{"formula": "orthorhombic BaCa4Bi2O2", "sg": "Pmm2", "xc": "HISS+SOC", "remark": "doubtful: the cell and its end members may not have kept one structure", "enthalpy of mixing ΔH_mix from the P4/mmm end members Ba5Bi2O2 and Ca5Bi2O2 [meV per atom]": 51.19}